Calculated properties

Task: estimate the derived from a search for surface states (r2SCAN+rVV10) result for MgGa₂SiN₄ (I4̄2m) (remark: may differ on a face or cut of like energy).
Answer: semilocal Eg(surface)/Eg(bulk) 76 %

Q: What does derived from a search for surface states (r2SCAN) give for barium tantalum oxynitride (P4/mmm) (remark: the crystal distorts in a learned potential)?
A: The semilocal Eg(surface)/Eg(bulk) is 100 %.

Task: estimate the derived from a search for surface states (r2SCAN) result for ScGaO₃ (P6₃cm).
Answer: semilocal Eg(surface)/Eg(bulk) 93 %

Task: estimate the derived from a search for surface states (r2SCAN+rVV10) result for BaYCuTe₃ (Cmcm) (remark: may differ on a face or cut of like energy).
Answer: semilocal Eg(surface)/Eg(bulk) 100 %

Q: What does derived from a search for surface states (r2SCAN) give for CdAl4As4S (R3m)?
A: The semilocal Eg(surface)/Eg(bulk) is 76 %.

Q: What does derived from a search for surface states (r2SCAN) give for CaCd2P2 (P-3m1) (remark: may differ on a face or cut of like energy)?
A: The semilocal Eg(surface)/Eg(bulk) is 99 %.

Task: estimate the derived from a search for surface states (r2SCAN+rVV10) result for AgCdInS3 (I-42d) (remark: may differ on a face or cut of like energy).
Answer: semilocal Eg(surface)/Eg(bulk) 100 %

Task: estimate the derived from a search for surface states (r2SCAN) result for Ag₂CdSiTe₂S₂ (C2) (remark: may differ on a face or cut of like energy).
Answer: semilocal Eg(surface)/Eg(bulk) 100 %

Task: estimate the derived from a search for surface states (r2SCAN) result for Sn₂Ge₂O₇ (C2).
Answer: semilocal Eg(surface)/Eg(bulk) 92 %

Task: estimate the derived from a search for surface states (r2SCAN+rVV10) result for Ca₃Hg₂Se₅ (I4̄m2).
Answer: semilocal Eg(surface)/Eg(bulk) 100 %

Q: What does derived from a search for surface states (r2SCAN) give for ordered Cd₀.₈Zn₀.₂S (R3m)?
A: The semilocal Eg(surface)/Eg(bulk) is 100 %.

Q: What does derived from a search for surface states (r2SCAN) give for zinc-blende ZnO?
A: The semilocal Eg(surface)/Eg(bulk) is 95 %.

Q: What does derived from a search for surface states (r2SCAN) give for ilmenite-type zinc metagermanate?
A: The semilocal Eg(surface)/Eg(bulk) is 100 %.

Q: What does derived from a search for surface states (r2SCAN) give for cubic lead titanate (remark: may differ on a face or cut of like energy; the crystal distorts in a learned potential)?
A: The semilocal Eg(surface)/Eg(bulk) is 100 %.

Q: What does derived from a search for surface states (r2SCAN) give for cubic spinel zinc indate?
A: The semilocal Eg(surface)/Eg(bulk) is 84 %.

Task: estimate the derived from a search for surface states (r2SCAN) result for Ca4P2O (I4/mmm).
Answer: semilocal Eg(surface)/Eg(bulk) 92 %